formula  system  method  remark  NQCC C_Q for ¹⁷O [MHz]  electric-field-gradient (EFG) asymmetry η
amorphous In-Ga oxide (In:Ga = 3:1)  O atom (bonded to 3 In and 1 Ga; 2.97 Å from the defect) at an O vacancy (charge 0; the missing O was bonded to 2 In and 1 Ga; nearest metals In at 1.9 Å, In at 2.1 Å, Ga at 2.1 Å, In at 3.4 Å and In at 3.5 Å)  r²SCAN  such values missed their lab check; a learned potential made the glass; it may ionize in a larger cell  -2.95  0.49